First-principles data

At the r2SCAN level, iridium-193 Mössbauer spectra of Ir2Rh6Ni (P-1) shows a nuclear quadrupole splitting of Ir of -0.44 mm/s, an electric field gradient V_zz at Ir of -2.76 ×10²¹ V/m² and an asymmetry parameter of the electric field gradient at Ir of 0.45.